Calculated properties

r2SCAN+rVV10 run on polar orthorhombic (Pca21) Hf0.5Zr0.5O2 with Ti on 6.25% of the cation sites, (001) film at +3% biaxial strain, one quasi-random Hf15Zr15Ti2O64 cell finished: effective coordination number of Ti = 5.3, mean bond length of Ti = 1.973 Å, effective coordination number of Hf = 6.2, mean bond length of Hf = 2.130 Å, effective coordination number of Zr = 6.4, mean bond length of Zr = 2.150 Å